MgZnO2 (P3m1), (11-20) surface, 6.5 Å film; r2SCAN; surface energy: 1.4 J/m²
RuPdGeSi(100) slab (P21), 14.4 Å slab; PET-MAD-S 1.6 (machine-learned potential); surface energy: 1.5 J/m²
InGaNSb (R3m), (11-20) surface, 3.9 Å film; PBEsol; surface energy: 0.3 J/m²
AuIn2 (P4/nmm), (100) surface, 5.3 Å film; PBE; surface energy: 0.5 J/m²
ordered CdS0.8Se0.2(11-20) slab (R3m), 8.3 Å slab; PBEsol; surface energy: 0.4 J/m²
ScTiN2(010) slab (Pmmn), 8.8 Å slab; LDA; surface energy: 1.5 J/m²
ilmenite-type MgSiO3(10-11) slab, 8.0 Å slab; r2SCAN (remark: doubtful: it includes the strain energy of another functional's geometry); surface energy: 1.9 J/m²
hexagonal La2O3(0001) slab, 18.5 Å slab; LDA (remark: doubtful: it includes the strain energy of another functional's geometry); surface energy: 1.0 J/m²
TlCl(001) slab (Fm-3m), 9.8 Å slab; PBE; surface energy: 0.1 J/m²
TiTaSi2(11-20) slab (P-6m2), 7.3 Å slab; PBE (remark: doubtful: it includes the strain energy of another functional's geometry); surface energy: 2.0 J/m²
RuNiAgAl2(110) slab (I4mm), 6.3 Å slab; PET-OMat-S (machine-learned potential); surface energy: 1.6 J/m²
FeCo2Pd2(100) slab (C2/m), 10.9 Å slab; LDA (remark: doubtful: it includes the strain energy of another functional's geometry); surface energy: 2.8 J/m²
CoPtCu(11-20) slab (P3m1), 5.3 Å slab; SevenNet-l3i5 (machine-learned potential); surface energy: 1.8 J/m²
AlB2-type ScB2(11-20) slab, 10.9 Å slab; MACE-MPA-0 (machine-learned potential); surface energy: 2.9 J/m²
beta-LiAg(110) slab (Pm-3m), 6.7 Å slab; SevenNet-0 (machine-learned potential); surface energy: 0.5 J/m²
ordered PtGe0.5Si0.5(100) slab (Pmma), 5.0 Å slab; PET-OMAD-S (machine-learned potential); surface energy: 0.7 J/m²
rutile SnO2(100) slab (P42/mnm), 7.2 Å slab; PBE+D3(BJ) (remark: doubtful: it includes the strain energy of another functional's geometry); surface energy: 1.5 J/m²
Ni2Cu3 (Immm), (001) surface, 18.6 Å film; optB88-vdW (remark: doubtful: it includes the strain energy of another functional's geometry); surface energy: 1.8 J/m²
Li2SnN2(11-20) slab (P-3m1), 9.8 Å slab; PBEsol; surface energy: 1.5 J/m²
rutile CrO2(100) slab, 6.6 Å slab; PBEsol; surface energy: 1.2 J/m²
MgZn2-type BaMg2(10-10) slab, 5.6 Å slab; LDA; surface energy: 0.6 J/m²
CaAl2C2(110) slab (P2/m), 5.0 Å slab; PET-MAD-S 1.6 (machine-learned potential); surface energy: 0.4 J/m²
gamma TiAl(110) slab, 8.0 Å slab; PBEsol (remark: doubtful: it includes the strain energy of another functional's geometry); surface energy: 1.8 J/m²
α-SnS(010) slab (Pnma), 4.0 Å slab; r2SCAN (remark: doubtful: it includes the strain energy of another functional's geometry); surface energy: 0.3 J/m²
TiP-type HfAs(11-20) slab (P63/mmc), 9.4 Å slab; MACE-MPA-0 (machine-learned potential); surface energy: 1.4 J/m²
Li2PtF6(001) slab (P42/mnm), 18.3 Å slab; PET-MAD-S 1.6 (machine-learned potential); surface energy: 0.4 J/m²
ordered LaGa0.5Al0.5O3(11-20) slab (R-3), 10.8 Å slab; LDA; surface energy: 1.4 J/m²
ordered Ta0.5Nb0.5As0.5P0.5(010) slab (Imm2), 10.3 Å slab; PBE; surface energy: 2.5 J/m²
ordered In0.75Ga0.25N(010) slab (Cm), 8.6 Å slab; SCAN (remark: doubtful: it includes the strain energy of another functional's geometry); surface energy: 1.5 J/m²
MgZn2O3(11-20) slab (P3m1), 8.2 Å slab; r2SCAN+D3(BJ)-ATM; surface energy: 1.4 J/m²
ordered Mg0.8Cd0.2O(010) slab (Immm), 8.8 Å slab; PBE+D3 (remark: doubtful: it includes the strain energy of another functional's geometry); surface energy: 1.2 J/m²
ordered Mg0.8Zn0.2S(100) slab (C2/m), 5.3 Å slab; PET-MAD-S 1.6 (machine-learned potential); surface energy: 1.2 J/m²